First-principles data

monoclinic HfO2(-111) hydroxylated to 2.3 OH/nm² at terminal sites and 2.3 OH/nm² at bridging sites, reaction C4H9S* → C4H8 + S* + H* at a full inhibitor layer of butanethiol (bound by BuSH + OH* → C4H9S* + H2O; 3.8 per nm²), surface cell area 1.31 nm²; transition-state theory on ωB97M-V//r2SCAN+rVV10 (remark: r2SCAN+rVV10 missed its lab check on layers' densities and losses; the loss may only thin the layer; with estimated vibrations); log₁₀ of the net reaction rate per surface site (s⁻¹) at 150 °C, side reactions ignored: -22.3; log₁₀ of the net reaction rate per surface site (s⁻¹) at 250 °C, side reactions ignored: -15.5; log₁₀ of the net reaction rate per surface site (s⁻¹) at 350 °C, side reactions ignored: -10.9; log₁₀ of the net reaction rate per surface site (s⁻¹) at 450 °C, side reactions ignored: -7.6